## GaPN2O in Cm, (010) surface, 8.8 Å film
PBEsol results
electron affinity: 4.36 eV